Calculated properties

formula & case & functional & remark & zero-point contribution to the pre-reaction co-adsorption energy of the two molecules [eV] \\
\hline
(2×1)-reconstructed Si$_{0.5}$Ge$_{0.5}$(100) surface with each dimer atom terminated by one hydrogen atom & etch step (*Ge)(*Si)Si(OH)2 + H2O(g) + H2O(g) → (*Ge)Si(OH)3 + *SiH + H2O(g) (H2O breaking the Si-Si back bond, with a second H2O as the proton's relay; once the site has reacted with 1 H2O), Si site (starting bonds O 1.64, O 1.65, Si 2.36, Ge 2.41 Å) whose 2.36 Å bond is broken, cell area 1.22 nm² & r2SCAN+rVV10 & one random arrangement of the alloy & 0.21 \\